compound; space group; system; method; remark; result
tetragonal SnAg4Au4(110) surface; I4/mmm; thickness t = 12.6 Å; DFT-HSE06; doubtful; density of states within about 0.2 eV of the Fermi level 0.220 states/eV per atom
RaWF6; R-3m; -; DFT-PBEsol; doubtful: it relaxed to a cell whose proportions differ from the given one's by over 8%; "density of states within about 0.2 eV of the Fermi level 2.038 states/eV per atom; shear modulus (Hill average) 16.19 GPa; Young's modulus (Hill average) 43.97 GPa; elastic constant C11 79.15 GPa; elastic constant C12 39.15 GPa; elastic constant C13 34.93 GPa"
V2W5; -; (001) film, about 14 Å thick ({310} on the underlying cubic axes), with Cr for the outermost W; WC; doubtful; "density of states within about 0.2 eV of the Fermi level 0.764 states/eV per atom; spin polarisation near the Fermi level -0.78 %; largest spin moment on one atom 1.751 μB"
tetragonal Ir4ScY3(110) surface; P4/mmm; thickness t = 11.6 Å; DFT-r2SCAN; doubtful; density of states within about 0.2 eV of the Fermi level 0.805 states/eV per atom
KAgInCl6; C2; (100) surface, 10.4 Å film; r²SCAN+SOC; -; density of states within about 0.2 eV of the Fermi level 0.565 states/eV per atom
tetragonal Al2Ru3W(101) surface; P4/mmm; thickness t = 11.4 Å; DFT (LDA); -; density of states within about 0.2 eV of the Fermi level 0.639 states/eV per atom
VNi3; Pmmn; -; HSE12s; -; density of states within about 0.2 eV of the Fermi level 0.493 states/eV per atom
orthorhombic CuPd3Fe; Cmcm; -; DFT-r2SCAN; -; "density of states within about 0.2 eV of the Fermi level 0.453 states/eV per atom; spin polarisation near the Fermi level -41.76 %; largest spin moment on one atom 3.516 μB"
V8Mo; I4/mmm; (101) surface, 8.5 Å film; DFT-r2SCAN; -; density of states within about 0.2 eV of the Fermi level 1.353 states/eV per atom
tetragonal Ag8Au(100) surface; I4/mmm; thickness t = 17.2 Å; vdW-DF; -; density of states within about 0.2 eV of the Fermi level 0.320 states/eV per atom
Hf2Rh2Au; P4/mbm; -; HLE17; doubtful; density of states within about 0.2 eV of the Fermi level 0.835 states/eV per atom
cubic TaGe(001) surface; P2_13; thickness t = 7.6 Å; r²SCAN+SOC; -; density of states within about 0.2 eV of the Fermi level 0.468 states/eV per atom
tetragonal VYGe(100) surface; P4/nmm; thickness t = 9.6 Å; DFT-r2SCAN; doubtful; "density of states within about 0.2 eV of the Fermi level 0.667 states/eV per atom; spin polarisation near the Fermi level 0.11 %; largest spin moment on one atom 1.804 μB"
PtZr2Ge; -; (010)-oriented slab, thickness ≈ 8 Å, indices referred to the ordered cell; DFT (LDA); -; density of states within about 0.2 eV of the Fermi level 0.768 states/eV per atom
monoclinic Cu4Y3Si2(001) surface; C2/m; thickness t = 7.7 Å; DFT-HSE06; -; density of states within about 0.2 eV of the Fermi level 0.369 states/eV per atom
monoclinic Ti6CN2O3(100) surface; C2/m; thickness t = 12.8 Å; HSE12; -; density of states within about 0.2 eV of the Fermi level 0.323 states/eV per atom
orthorhombic NiNbGe(100) surface; Pnma; thickness t = 6.2 Å; DFT-PBEsol; -; density of states within about 0.2 eV of the Fermi level 1.148 states/eV per atom
Sr2Au2Bi; Cmmm; (110) surface, 13.5 Å film; r²SCAN+SOC; -; density of states within about 0.2 eV of the Fermi level 0.330 states/eV per atom
rhombohedral PtKF6(11-20) surface; R-3m; thickness t = 7.6 Å; r²SCAN+D3(BJ)+SOC; doubtful: the average over energy may be far from the value at the Fermi level itself, and can even change the other way; density of states within about 0.2 eV of the Fermi level 0.703 states/eV per atom
orthorhombic GaIrSc(001) surface; Pnma; thickness t = 15.0 Å; DFT-r2SCAN; -; density of states within about 0.2 eV of the Fermi level 0.553 states/eV per atom
MnCoGa; I4mm; -; DFT-HSE06; -; "density of states within about 0.2 eV of the Fermi level 0.194 states/eV per atom; spin polarisation near the Fermi level 22.02 %; largest spin moment on one atom 3.768 μB"
tetragonal Co4Ir5; I4/mmm; -; DFT-r2SCAN; not the ground state; "density of states within about 0.2 eV of the Fermi level 1.104 states/eV per atom; spin polarisation near the Fermi level -12.75 %; largest spin moment on one atom 1.974 μB"
Au2Al; Fm-3m; (110) surface, 4.2 Å film; r²SCAN+SOC; -; density of states within about 0.2 eV of the Fermi level 0.295 states/eV per atom
orthorhombic AlPtLa(001) surface; Pnma; thickness t = 15.6 Å; DFT-HSE06; -; density of states within about 0.2 eV of the Fermi level 0.563 states/eV per atom